Simulation summary

## Cd2MgO3 (space group Cmc2_1)
r2SCAN with the gap of HSE06, with independent particles results
thin-film extinction coefficient (k) at λ = 193 nm: 0.44
film n at 193 nm: 1.91

## BiSeCl (space group Pnma)
HSE06+D3 results
magnetization M: 0.00 μB per atom

## Li2TeO4 (100) (space group P4_122)
DFT-r2SCAN results
remark: may be polar
specific surface energy: 1.15 J/m^2

## MgHgTe2 (space group I-42d), temperature: 300, mass of: Mg, mass: 200.6
Boltzmann equation in r2SCAN, with Mg's mass set to 200.6 results
average lattice thermal conductivity at 300 K (BTE, r2SCAN) with the atomic mass of one element changed: 1.15 W/(m K)
largest eigenvalue of κ_lat (r2SCAN, phonon BTE, T = 300 K, one element's mass altered): 1.18 W/(m K)
lowest directional κL at 300 K (r2SCAN, phonon BTE, mass of one element altered): 1.13 W/(m K)
κL,max/κL,min at 300 K (r²SCAN, BTE, mass of one element modified): 1.04
κ_lat (avg., isotopically pure, 300 K, r2SCAN-BTE, mass of one element modified): 1.15 W/(m K)
r²SCAN BTE mode-averaged phonon linewidth normalized by frequency at 300 K with mass substitution on one element: 3.60 %